Calculated properties

Formula, Symmetry, Theory, Remark, Heat of formation [eV atom⁻¹], observed
Mg3HgZn3S7, R3m, PBEsol, -, -0.96, -
Hg3TeSe2, Cmc2_1, PET-OMat-S (machine-learned potential), -, -0.18, -
MnNi6Cd, P4/mmm, SevenNet-l3i5 (machine-learned potential), -, 0.02, -
Mn3WO6, R-3, PBEsol, not the ground state, -1.60, -
CsTlSnF6, P312, PBEsol+D3(BJ), doubtful: it relaxed to a cell whose proportions differ from the given one's by over 8%, -2.63, -
WN (tungsten mononitride), Pnma, SCAN, doubtful: it includes the strain energy of another functional's geometry, -0.16, WN (phase not stated): formation enthalpy -24 kJ/mol
Mg2PbGeO4, Cm, PBEsol, -, -1.72, -
W2Pb2S5Se3, P3m1, HSE06, doubtful: it includes the strain energy of another functional's geometry, -0.02, -
CaHfPb2O6, F-43m, RPA@r2SCAN, -, -2.20, -
Cr3WTi2C6, C2/m, PBEsol, -, -0.27, -
In2AlNAs2, P-3m1, r2SCAN+D3(BJ), doubtful: it includes the strain energy of another functional's geometry, 0.01, -
In2NbBr6, C2/m, LAK, doubtful: it includes the strain energy of another functional's geometry, -1.16, -
CsRbHg2SbP, P-3m1, AM05, -, -0.40, -
CaAu4Sb2, R-3m, PBEsol, -, -0.29, -
Y3Sc3Al2N8, R3m, LDA, doubtful: it includes the strain energy of another functional's geometry, -1.98, -
Cd2Ti2SnO8, C2/m, SevenNet-0 (machine-learned potential), -, -2.15, -
ZnSnO3, P4/mbm, r2SCAN+D3(BJ), doubtful: it includes the strain energy of another functional's geometry, -1.48, -
Fe3Co3Ni2, Immm, HSE06, -, -0.33, -
ZrPt2S4Se2, P3m1, r2SCAN+rVV10, -, -0.89, -
Na2CuSbS4, Amm2, MACE-MPA-0 (machine-learned potential), doubtful: it relaxed to a cell whose proportions differ from the given one's by over 8%, -0.42, -
Ni5In2Sn, I4/mmm, PBEsol, -, -0.09, -
In2Si5, R-3m, MS-PBEl, doubtful: it includes the strain energy of another functional's geometry, 0.49, -
CaCu2Se2, P-3m1, PET-OMAD-S (machine-learned potential), -, -0.85, -
TiGeSi2O8, P3, r2SCAN+rVV10, doubtful: it includes the strain energy of another functional's geometry, -2.75, -